Simulation summary

Crystal, Symmetry, Theory, Calculated least direct gap [eV], expt.
cubic Y2O3, Ia-3, MS2, 4.39, band gap 5.6 eV (cubic)